ωB97X-D3(BJ) predicts that Co(CH$_2$CHCH$_2$)(CO)$_3$ + SiH$_2$Cl$_2$ → CoH(CO)$_3$ + SiHCl$_2$CH$_2$CHCH$_2$ (gas-phase ligand exchange) has a ΔS of reaction at 1 bar and 298 K of 35.5 J/(mol K) and a ZPE contribution to the enthalpy of reaction of -6.9 kJ mol⁻¹. ωB97X-D3(BJ) predicts that Al(CH$_3$)$_3$ + Si$_2$H$_6$ → Al(SiH$_3$)(CH$_3$)$_2$ + SiH$_3$CH$_3$ (silylation, gas phase) has a ΔS of reaction at 1 bar and 298 K of 13.9 J/(mol K) and a ZPE contribution to the enthalpy of reaction of 3.2 kJ mol⁻¹. ωB97X-D3(BJ) predicts that the gas-phase reaction Hf(CH3)2Cp2 + cyclo[OSiH2OSiH2] → Hf(OSiH2OSiH2CH3)(CH3)Cp2 (second reactant: a molecular model of a siloxane ring of two Si; surface modeled: silica) has a ΔS of reaction at 1 bar and 298 K of -157.5 J/(mol K) and a ZPE contribution to the enthalpy of reaction of 7.7 kJ mol⁻¹. ωB97X-D3(BJ) predicts that AlH(CH$_3$)$_2$ + Si$_2$Cl$_6$ → AlH(SiCl$_3$)(CH$_3$) + SiCl$_3$CH$_3$ (silylation, gas phase) has a ΔS of reaction at 1 bar and 298 K of 15.0 J/(mol K) and a ZPE contribution to the enthalpy of reaction of 4.4 kJ mol⁻¹.